Crystal & Method & Remark & Result \\
\hline
a-Si₀.₆₆P₀.₂₈Al₀.₀₆Ox & r2SCAN & a learned potential made the glass & total dielectric constant (electronic + ionic) 4.04 \\
amorphous Ge16As8Se76 & r²SCAN with HSE06's shift & a learned potential made the glass; this method failed a lab check: Tauc gap, between like materials & calculated Tauc bandgap E_g 1.69 eV \\
amorphous Al82La10Y8 oxynitride with 7% N & r²SCAN with HSE06's shift & a learned potential made the glass & refractive index n at λ = 633 nm 1.778 \\
a-Al₀.₆₃Zr₀.₃Mg₀.₀₇Ox & r²SCAN with HSE06's shift & a learned potential made the glass & calculated Tauc bandgap E_g 5.49 eV; refractive index n at λ = 633 nm 1.861 \\
a-Sn–Si–Se–S (8 at.% Sn, 16 at.% Si, 55 at.% Se and 21 at.% S) & r²SCAN+rVV10 & a learned potential made the glass & mass per unit volume 3.541 g/cc; elastic modulus (E) 11.3 GPa; mean coordination number 2.52; mean bond length ⟨d⟩ 2.333 Å; energy of formation -0.288 eV/atom \\
a-Al₀.₅₃B₀.₂₈Na₀.₁₄Ge₀.₀₅Ox & r²SCAN+rVV10 & a learned potential made the glass & mass per unit volume 2.759 g/cc; elastic modulus (E) 83.4 GPa; average cation CN 4.23; mean bond length ⟨d⟩ 1.836 Å; energy of formation -2.84 eV/atom \\
amorphous Y30Ta26Ti26Hf18 oxide & r²SCAN with HSE06's shift & a learned potential made the glass & calculated Tauc bandgap E_g 4.41 eV; refractive index n at λ = 633 nm 2.149 \\
a-Si-Mg-O-N (cation ratio Si:Mg = 83:17, N/(N+O) = 0.19) & r²SCAN with HSE06's shift & a learned potential made the glass & calculated Tauc bandgap E_g 5.55 eV; refractive index n at λ = 633 nm 1.604 \\
a-C:H (27 at.% H, density 2.692 g/cm³) & r²SCAN+rVV10 & a learned potential made the glass & p 19 GPa \\
a-Al-Si-Ca-O-N (cation ratio Al:Si:Ca = 60:27:13, N/(N+O) = 0.49) & r2SCAN & a learned potential made the glass & total dielectric constant (electronic + ionic) 9.66 \\
a-Zn₀.₅₇Al₀.₁₈Si₀.₁₈Sn₀.₀₇Ox & r²SCAN+rVV10 & a learned potential made the glass & mass per unit volume 4.606 g/cc; elastic modulus (E) 109 GPa; average cation CN 4.37; mean bond length ⟨d⟩ 1.904 Å; energy of formation -2.22 eV/atom \\
amorphous Si22Te58S20 & r²SCAN with HSE06's shift & a learned potential made the glass & refractive index n at λ = 1550 nm 3.067 \\
a-Si₀.₆₂Ba₀.₃₈Ox & r2SCAN & a learned potential made the glass & total dielectric constant (electronic + ionic) 8.68 \\
a-Si–As–Se–S (12 at.% Si, 29 at.% As, 36 at.% Se and 23 at.% S) & r²SCAN+rVV10 & a learned potential made the glass & mass per unit volume 3.452 g/cc; elastic modulus (E) 13.6 GPa; mean coordination number 2.53; mean bond length ⟨d⟩ 2.324 Å; energy of formation -0.218 eV/atom \\
a-Si–O–H (74 at.% Si, 9 at.% O and 17 at.% H, density 2.351 g/cm³) & r²SCAN with HSE06's shift & a learned potential made the glass; this method failed a lab check: refractive index & refractive index n at λ = 633 nm 3.788 \\
a-Si–Sb–Te–Se (43 at.% Si, 20 at.% Sb, 6 at.% Te and 31 at.% Se) & r²SCAN+rVV10 & a learned potential made the glass & mass per unit volume 3.994 g/cc; elastic modulus (E) 31.3 GPa; mean coordination number 3.08; mean bond length ⟨d⟩ 2.464 Å; energy of formation -0.0734 eV/atom \\